In2N5Sc2Y [Cm] / r²SCAN / directional harmonic mean hole mass ⟨1/mh*⟩⁻¹ 0.560 m_0
GeO7Sc2Si [Cm] / PBEsol (remark: doubtful) / directional harmonic mean hole mass ⟨1/mh*⟩⁻¹ 2.766 m_0
Ba3Ca2S6Sr [Cm] / r²SCAN / directional harmonic mean hole mass ⟨1/mh*⟩⁻¹ 0.651 m_0 / highest Γ-point phonon frequency of the simulation cell 279.0 cm^-1 / mixing enthalpy with respect to P-3m1 Ba2CaS3 and P-3m1 Sr2CaS3 7.389 meV per atom
HfSSe5Sn2 [P3m1] / r²SCAN / directional harmonic mean hole mass ⟨1/mh*⟩⁻¹ 0.556 m_0
MgZn3Te3Se [Amm2] / r²SCAN / directional harmonic mean hole mass ⟨1/mh*⟩⁻¹ 0.304 m_0 / highest Γ-point phonon frequency of the simulation cell 299.1 cm^-1
LiMg2AlO4 [I-42m] / AM05 (remark: doubtful) / directional harmonic mean hole mass ⟨1/mh*⟩⁻¹ 3.616 m_0
Cl4CsLi2Rb [Amm2] / MS1 (remark: doubtful) / directional harmonic mean hole mass ⟨1/mh*⟩⁻¹ 1.804 m_0
Al2NP [Pmc21] / r²SCAN / directional harmonic mean hole mass ⟨1/mh*⟩⁻¹ 0.448 m_0
Ag2MgS4Sn [P-42m] / PBEsol / directional harmonic mean hole mass ⟨1/mh*⟩⁻¹ 0.275 m_0 / arithmetic mean of the Voigt and Reuss shear moduli 15.66 GPa / Hill Young's modulus EH 43.26 GPa / elastic stiffness c11 72.47 GPa / elastic stiffness c12 55.53 GPa
Be3CdS3Se [Pmm2] / PBEsol+D3(BJ)-ATM / directional harmonic mean hole mass ⟨1/mh*⟩⁻¹ 0.480 m_0 / arithmetic mean of the Voigt and Reuss shear moduli 43.16 GPa / Hill Young's modulus EH 111.0 GPa / Poisson's ratio νH in the Hill approximation 0.286 / longitudinal sound speed in the polycrystalline material 6.064 km/s
La6N2O2S3Se [Cm] / r²SCAN (remark: doubtful) / directional harmonic mean hole mass ⟨1/mh*⟩⁻¹ 2.807 m_0
CaCdSeTe2Zn [C2] / AK13 / directional harmonic mean hole mass ⟨1/mh*⟩⁻¹ 1.191 m_0
O8SiSn6 [F-43m] / HISS (remark: doubtful) / directional harmonic mean hole mass ⟨1/mh*⟩⁻¹ 1.272 m_0
Mg4InNbO8 [F-43m] / TASK / directional harmonic mean hole mass ⟨1/mh*⟩⁻¹ 1.105 m_0
KSnSb [R3m] / r²SCAN / directional harmonic mean hole mass ⟨1/mh*⟩⁻¹ 0.312 m_0
CaIO6Tl [P312] / PBEsol (remark: doubtful) / directional harmonic mean hole mass ⟨1/mh*⟩⁻¹ 4.700 m_0